DFT results

Within the study of doping limits (r2SCAN, against HSE06's band edges), ordered BeSe0.75S0.25 [I-42m] is found to have a p-type dopability limit above the valence band edge of -0.56 eV and an n-type Fermi-level pinning position below the conduction band edge of 0.20 eV.
Within the study of doping limits (r2SCAN+rVV10, against HSE06's band edges), ZnAlPSe [R3m] is found to have a p-type dopability limit above the valence band edge of 0.80 eV, an n-type Fermi-level pinning position below the conduction band edge of 0.81 eV and a doping limit (lesser of n-type and p-type) of 0.80 eV.
zinc aluminum telluride (ZnAl2Te4) [P-42_1m] was studied in the study of doping limits (r2SCAN, against HSE06's band edges), where its p-type dopability limit above the valence band edge equals 0.60 eV, its n-type Fermi-level pinning position below the conduction band edge equals 0.84 eV and its doping limit (lesser of n-type and p-type) equals 0.60 eV.
Within the study of doping limits (r2SCAN, against HSE06's band edges), Na3Y4AgSe6S2 [R-3m] is found to have a p-type dopability limit above the valence band edge of 0.80 eV, an n-type Fermi-level pinning position below the conduction band edge of 1.38 eV and a doping limit (lesser of n-type and p-type) of 0.80 eV.
Within the study of doping limits (r2SCAN, against HSE06's band edges), Zn3Al6SiP4Se8 [P2] is found to have a p-type dopability limit above the valence band edge of 1.07 eV, an n-type Fermi-level pinning position below the conduction band edge of 1.13 eV and a doping limit (lesser of n-type and p-type) of 1.07 eV.
Within the study of doping limits (r2SCAN, against HSE06's band edges), LaSbS3 [Pna21] is found to have a p-type dopability limit above the valence band edge of 0.49 eV, an n-type Fermi-level pinning position below the conduction band edge of 0.43 eV and a doping limit (lesser of n-type and p-type) of 0.43 eV.
Within the study of doping limits (r2SCAN, against HSE06's band edges), Ca7HgO8 [Fm-3m] is found to have a p-type dopability limit above the valence band edge of 0.05 eV and an n-type Fermi-level pinning position below the conduction band edge of 0.93 eV.
Within the study of doping limits (r2SCAN, against HSE06's band edges), LaZnSbO [R-3m] is found to have a p-type dopability limit above the valence band edge of -1.00 eV.